the reaction Ru(EtCp)(dmpd)* → Ru(EtCp)* + dmpd* on Ru(10-11), dmpd: 2,4-dimethylpentadienyl by r2SCAN+rVV10//rev-vdW-DF2 (remark: the same calculation in rev-vdW-DF2 missed its lab check; the path may rise further; only an estimate, as no saddle converged) => activation energy from the adsorbed reactant 0.44 eV, apparent activation barrier, referenced to the gas-phase reactant -1.85 eV